PBEsol + Boltzmann transport with a constant mean free path predicts that Au3Lu [#59] (r2SCAN structure, axes a < c < b) (remark: the same calculation in r2SCAN missed its lab check; the mean Hall coefficient's sign depends on the scattering that is assumed) has an ordinary Hall coefficient R0 at 295 K in a weak field parallel to a (negative for electron-like carriers) of -0.755 ×10⁻¹⁰ m³/C, an initial slope dρ_H/dB of the ordinary Hall resistivity for B ∥ b at 295 K (negative if electron-like) of 0.435 ×10⁻¹⁰ m³/C, an ordinary part of the weak-field Hall coefficient at 295 K for H//c (RH < 0 if electron-like) of 2.09 ×10⁻¹⁰ m³/C and a direction-averaged ordinary low-field Hall coefficient RH at 295 K (negative for electrons) of 0.591 ×10⁻¹⁰ m³/C. HSE06 + Boltzmann transport with a constant mean free path gives jacutingaite (Pt2HgSe3) (r2SCAN structure) (remark: the same calculation in r2SCAN missed its lab check; this method found a gap on its coarse mesh, which may be false) an ordinary Hall coefficient R0 at 295 K in a weak field parallel to a (negative for electron-like carriers) of -13.1 ×10⁻¹⁰ m³/C, an ordinary part of the weak-field Hall coefficient at 295 K for H//c (RH < 0 if electron-like) of -43.2 ×10⁻¹⁰ m³/C and a direction-averaged ordinary low-field Hall coefficient RH at 295 K (negative for electrons) of -23.1 ×10⁻¹⁰ m³/C. HSE06 + Boltzmann transport with a constant mean free path gives MgAl2 [I41/amd] (r2SCAN structure) (remark: the same calculation in r2SCAN missed its lab check) an ordinary Hall coefficient R0 at 295 K in a weak field parallel to a (negative for electron-like carriers) of 0.041 ×10⁻¹⁰ m³/C, an ordinary part of the weak-field Hall coefficient at 295 K for H//c (RH < 0 if electron-like) of -0.585 ×10⁻¹⁰ m³/C and a direction-averaged ordinary low-field Hall coefficient RH at 295 K (negative for electrons) of -0.168 ×10⁻¹⁰ m³/C. r2SCAN with spin–orbit coupling + Boltzmann transport with a constant relaxation time gives PdBaAs [#187] (r2SCAN structure) (remark: the same calculation in r2SCAN missed its lab check on Hall coefficients for a constant mean free path; without dispersion, so weakly bound layers or chains may lie too far apart; so anisotropic that a polycrystal's value can lie far from the mean) an ordinary Hall coefficient R0 at 295 K in a weak field parallel to a (negative for electron-like carriers) of 3.28 ×10⁻¹⁰ m³/C, an ordinary part of the weak-field Hall coefficient at 295 K for H//c (RH < 0 if electron-like) of 5.22 ×10⁻¹⁰ m³/C and a direction-averaged ordinary low-field Hall coefficient RH at 295 K (negative for electrons) of 3.93 ×10⁻¹⁰ m³/C. HSE06 + Boltzmann transport with a constant relaxation time predicts that Nb5Si3 [I4/mcm] (r2SCAN structure) (remark: the same calculation in r2SCAN missed its lab check on Hall coefficients for a constant mean free path) has an ordinary Hall coefficient R0 at 295 K in a weak field parallel to a (negative for electron-like carriers) of -5.22 ×10⁻¹⁰ m³/C, an ordinary part of the weak-field Hall coefficient at 295 K for H//c (RH < 0 if electron-like) of -8.48 ×10⁻¹⁰ m³/C and a direction-averaged ordinary low-field Hall coefficient RH at 295 K (negative for electrons) of -6.31 ×10⁻¹⁰ m³/C. PBEsol + Boltzmann transport with a constant relaxation time predicts that In11Ni6La5 [#65] (r2SCAN structure, axes c < a < b) (remark: the same calculation in r2SCAN missed its lab check on Hall coefficients for a constant mean free path; so anisotropic that a polycrystal's value can lie far from the mean) has an ordinary Hall coefficient R0 at 295 K in a weak field parallel to a (negative for electron-like carriers) of -0.188 ×10⁻¹⁰ m³/C, an initial slope dρ_H/dB of the ordinary Hall resistivity for B ∥ b at 295 K (negative if electron-like) of 11.1 ×10⁻¹⁰ m³/C, an ordinary part of the weak-field Hall coefficient at 295 K for H//c (RH < 0 if electron-like) of 0.183 ×10⁻¹⁰ m³/C and a direction-averaged ordinary low-field Hall coefficient RH at 295 K (negative for electrons) of 3.69 ×10⁻¹⁰ m³/C. PBEsol + Boltzmann transport with a constant relaxation time gives Ni2HfSi2 [#139] (r2SCAN structure) (remark: the same calculation in r2SCAN missed its lab check on Hall coefficients for a constant mean free path) an ordinary Hall coefficient R0 at 295 K in a weak field parallel to a (negative for electron-like carriers) of 1.31 ×10⁻¹⁰ m³/C, an ordinary part of the weak-field Hall coefficient at 295 K for H//c (RH < 0 if electron-like) of 0.315 ×10⁻¹⁰ m³/C and a direction-averaged ordinary low-field Hall coefficient RH at 295 K (negative for electrons) of 0.979 ×10⁻¹⁰ m³/C. LAK + Boltzmann transport with a constant relaxation time gives LaIrSi-type PtBaAs (r2SCAN structure) (remark: the same calculation in r2SCAN missed its lab check on Hall coefficients for a constant mean free path; without dispersion, so weakly bound layers or chains may lie too far apart; the mean Hall coefficient's sign depends on the scattering that is assumed) an ordinary Hall effect (OHE) coefficient at 295 K (weak field, negative for electrons) of -3.61 ×10⁻¹⁰ m³/C. PBEsol + Boltzmann transport with a constant relaxation time gives γ-TiH [#131] (r2SCAN structure) (remark: the same calculation in r2SCAN missed its lab check on Hall coefficients for a constant mean free path; the lattice has imaginary phonons at 295 K in one or more functionals; a component's sign depends on the scattering that is assumed; so anisotropic that a polycrystal's value can lie far from the mean) an ordinary Hall coefficient R0 at 295 K in a weak field parallel to a (negative for electron-like carriers) of -1.29 ×10⁻¹⁰ m³/C, an ordinary part of the weak-field Hall coefficient at 295 K for H//c (RH < 0 if electron-like) of -0.458 ×10⁻¹⁰ m³/C and a direction-averaged ordinary low-field Hall coefficient RH at 295 K (negative for electrons) of -1.01 ×10⁻¹⁰ m³/C. PBEsol + Boltzmann transport with a constant mean free path predicts that In9Ni4La11 [#65] (r2SCAN structure, axes c < a < b) (remark: the same calculation in r2SCAN missed its lab check; the mean Hall coefficient's sign depends on the scattering that is assumed; may not be converged; so anisotropic that a polycrystal's value can lie far from the mean) has an ordinary Hall coefficient R0 at 295 K in a weak field parallel to a (negative for electron-like carriers) of -0.143 ×10⁻¹⁰ m³/C, an initial slope dρ_H/dB of the ordinary Hall resistivity for B ∥ b at 295 K (negative if electron-like) of 1.10 ×10⁻¹⁰ m³/C, an ordinary part of the weak-field Hall coefficient at 295 K for H//c (RH < 0 if electron-like) of 10.3 ×10⁻¹⁰ m³/C and a direction-averaged ordinary low-field Hall coefficient RH at 295 K (negative for electrons) of 3.75 ×10⁻¹⁰ m³/C. HSE06 + Boltzmann transport with a constant mean free path predicts that V2GeC MAX phase (r2SCAN structure) (remark: the same calculation in r2SCAN missed its lab check; the mean Hall coefficient's sign depends on the scattering that is assumed) has an ordinary Hall coefficient R0 at 295 K in a weak field parallel to a (negative for electron-like carriers) of -2.07 ×10⁻¹⁰ m³/C, an ordinary part of the weak-field Hall coefficient at 295 K for H//c (RH < 0 if electron-like) of -1.91 ×10⁻¹⁰ m³/C and a direction-averaged ordinary low-field Hall coefficient RH at 295 K (negative for electrons) of -2.02 ×10⁻¹⁰ m³/C. HSE06 + Boltzmann transport with a constant mean free path predicts that ZrCl [#166] (r2SCAN structure) (remark: the same calculation in r2SCAN missed its lab check; without dispersion, so weakly bound layers or chains may lie too far apart; the lattice has imaginary phonons at 295 K in one or more functionals; the mean Hall coefficient's sign depends on the scattering that is assumed; so anisotropic that a polycrystal's value can lie far from the mean; numerically unsure, as it hardly conducts in one direction) has an ordinary Hall coefficient R0 at 295 K in a weak field parallel to a (negative for electron-like carriers) of -239 ×10⁻¹⁰ m³/C, an ordinary part of the weak-field Hall coefficient at 295 K for H//c (RH < 0 if electron-like) of -25.3 ×10⁻¹⁰ m³/C and a direction-averaged ordinary low-field Hall coefficient RH at 295 K (negative for electrons) of -168 ×10⁻¹⁰ m³/C. r2SCAN with spin–orbit coupling + Boltzmann transport with a constant relaxation time gives TaBe2 [Fd-3m] (r2SCAN structure) (remark: the same calculation in r2SCAN missed its lab check on Hall coefficients for a constant mean free path; the mean Hall coefficient's sign depends on the scattering that is assumed) an ordinary Hall effect (OHE) coefficient at 295 K (weak field, negative for electrons) of -0.193 ×10⁻¹⁰ m³/C. LAK + Boltzmann transport with a constant relaxation time predicts that orthorhombic CuSe (r2SCAN structure, axes a < b < c) (remark: the same calculation in r2SCAN missed its lab check on Hall coefficients for a constant mean free path; a component's sign depends on the scattering that is assumed; so anisotropic that a polycrystal's value can lie far from the mean) has an ordinary Hall coefficient R0 at 295 K in a weak field parallel to a (negative for electron-like carriers) of 0.142 ×10⁻¹⁰ m³/C, an initial slope dρ_H/dB of the ordinary Hall resistivity for B ∥ b at 295 K (negative if electron-like) of 6.56 ×10⁻¹⁰ m³/C, an ordinary part of the weak-field Hall coefficient at 295 K for H//c (RH < 0 if electron-like) of 7.79 ×10⁻¹⁰ m³/C and a direction-averaged ordinary low-field Hall coefficient RH at 295 K (negative for electrons) of 4.83 ×10⁻¹⁰ m³/C. HSE06 + Boltzmann transport with a constant mean free path predicts that Ni12Zr2P7 [#174] (r2SCAN structure) (remark: the same calculation in r2SCAN missed its lab check; the mean Hall coefficient's sign depends on the scattering that is assumed; so anisotropic that a polycrystal's value can lie far from the mean) has an ordinary Hall coefficient R0 at 295 K in a weak field parallel to a (negative for electron-like carriers) of 2.33 ×10⁻¹⁰ m³/C, an ordinary part of the weak-field Hall coefficient at 295 K for H//c (RH < 0 if electron-like) of -16.0 ×10⁻¹⁰ m³/C and a direction-averaged ordinary low-field Hall coefficient RH at 295 K (negative for electrons) of -3.78 ×10⁻¹⁰ m³/C. r2SCAN + Boltzmann transport with a constant relaxation time predicts that ullmannite-type PdSbS (r2SCAN structure) (remark: this method missed its lab check on Hall coefficients for a constant mean free path; the mean Hall coefficient's sign depends on the scattering that is assumed) has an ordinary Hall effect (OHE) coefficient at 295 K (weak field, negative for electrons) of -10.7 ×10⁻¹⁰ m³/C. r2SCAN with spin–orbit coupling + Boltzmann transport with a constant mean free path predicts that Ir3ScSi7 [#167] (r2SCAN structure) (remark: the same calculation in r2SCAN missed its lab check; its Fermi surface is small, so slight doping could change this greatly; the mean Hall coefficient's sign depends on the scattering that is assumed) has an ordinary Hall coefficient R0 at 295 K in a weak field parallel to a (negative for electron-like carriers) of -45.6 ×10⁻¹⁰ m³/C, an ordinary part of the weak-field Hall coefficient at 295 K for H//c (RH < 0 if electron-like) of -223 ×10⁻¹⁰ m³/C and a direction-averaged ordinary low-field Hall coefficient RH at 295 K (negative for electrons) of -105 ×10⁻¹⁰ m³/C. PBEsol + Boltzmann transport with a constant mean free path predicts that GaIrLi2 [#216] (r2SCAN structure) (remark: the same calculation in r2SCAN missed its lab check; the mean Hall coefficient's sign depends on the scattering that is assumed) has an ordinary Hall effect (OHE) coefficient at 295 K (weak field, negative for electrons) of -0.459 ×10⁻¹⁰ m³/C. r2SCAN with spin–orbit coupling + Boltzmann transport with a constant mean free path predicts that bcc Hg (r2SCAN structure) (remark: the same calculation in r2SCAN missed its lab check; the lattice has imaginary phonons at 295 K in one or more functionals) has an ordinary Hall effect (OHE) coefficient at 295 K (weak field, negative for electrons) of -7.31 ×10⁻¹⁰ m³/C. PBEsol + Boltzmann transport with a constant mean free path predicts that La3Pt2 [R-3] (r2SCAN structure) (remark: the same calculation in r2SCAN missed its lab check; the mean Hall coefficient's sign depends on the scattering that is assumed) has an ordinary Hall coefficient R0 at 295 K in a weak field parallel to a (negative for electron-like carriers) of -3.22 ×10⁻¹⁰ m³/C, an ordinary part of the weak-field Hall coefficient at 295 K for H//c (RH < 0 if electron-like) of 1.75 ×10⁻¹⁰ m³/C and a direction-averaged ordinary low-field Hall coefficient RH at 295 K (negative for electrons) of -1.56 ×10⁻¹⁰ m³/C. HSE06 + Boltzmann transport with a constant mean free path gives AlV2C MAX phase (r2SCAN structure) (remark: the same calculation in r2SCAN missed its lab check; a component's sign depends on the scattering that is assumed; so anisotropic that a polycrystal's value can lie far from the mean) an ordinary Hall coefficient R0 at 295 K in a weak field parallel to a (negative for electron-like carriers) of -1.50 ×10⁻¹⁰ m³/C, an ordinary part of the weak-field Hall coefficient at 295 K for H//c (RH < 0 if electron-like) of -0.661 ×10⁻¹⁰ m³/C and a direction-averaged ordinary low-field Hall coefficient RH at 295 K (negative for electrons) of -1.22 ×10⁻¹⁰ m³/C. r2SCAN + Boltzmann transport with electron-phonon scattering predicts that rock-salt NbC (remark: this method missed its lab check on Hall coefficients for a constant mean free path) has an ordinary Hall effect (OHE) coefficient at 295 K (weak field, negative for electrons) of -0.602 ×10⁻¹⁰ m³/C and a phonon-limited μH(295 K) of 2.5 cm² V⁻¹ s⁻¹. PBEsol + Boltzmann transport with a constant relaxation time gives HfPtSi [Pnma] (r2SCAN structure, axes b < a < c) (remark: the same calculation in r2SCAN missed its lab check on Hall coefficients for a constant mean free path; the mean Hall coefficient's sign depends on the scattering that is assumed) an ordinary Hall coefficient R0 at 295 K in a weak field parallel to a (negative for electron-like carriers) of -121 ×10⁻¹⁰ m³/C, an initial slope dρ_H/dB of the ordinary Hall resistivity for B ∥ b at 295 K (negative if electron-like) of 47.8 ×10⁻¹⁰ m³/C, an ordinary part of the weak-field Hall coefficient at 295 K for H//c (RH < 0 if electron-like) of 13.5 ×10⁻¹⁰ m³/C and a direction-averaged ordinary low-field Hall coefficient RH at 295 K (negative for electrons) of -19.9 ×10⁻¹⁰ m³/C. PBEsol + Boltzmann transport with a constant mean free path gives CuZrSi [#62] (r2SCAN structure, axes b < a < c) (remark: the same calculation in r2SCAN missed its lab check) an ordinary Hall coefficient R0 at 295 K in a weak field parallel to a (negative for electron-like carriers) of 3.77 ×10⁻¹⁰ m³/C, an initial slope dρ_H/dB of the ordinary Hall resistivity for B ∥ b at 295 K (negative if electron-like) of 4.05 ×10⁻¹⁰ m³/C, an ordinary part of the weak-field Hall coefficient at 295 K for H//c (RH < 0 if electron-like) of 1.10 ×10⁻¹⁰ m³/C and a direction-averaged ordinary low-field Hall coefficient RH at 295 K (negative for electrons) of 2.97 ×10⁻¹⁰ m³/C.